Simulation summary

Compound  System  Theory  Remark  Theoretical band gap E_g (counting any defect levels) [eV]
tetragonal (P42/nmc) ZrO2 with Ca on 3.12% of the cation sites and compensating vacancies on 1.56% of the O sites  clamped to the polar phase's (111) plane at -1% biaxial strain, in its own lowest orientation, one quasi-random Zr31CaO63 cell  DFT (LDA)  not checked against measurements  3.9